DFT results

According to r2SCAN+rVV10, acetic acid adsorbed on fluorinated bixbyite Y2O3(111), with 9.3 F per nm² (coverage 0.52 per nm², intact) (remark: one of several forms of this termination; at best metastable, as a reacted form is lower in r2SCAN+rVV10) has a shortest bond from adsorbate O to surface Y of 2.37 Å, a shortest H···F hydrogen-bond distance (adsorbate O-H donor) of 1.51 Å, a maximum change in C–O bond length upon adsorption of -0.046 Å, a maximum change in O–H bond length upon adsorption of 0.042 Å and a largest C-C bond length change, adsorbed minus free molecule of -0.005 Å.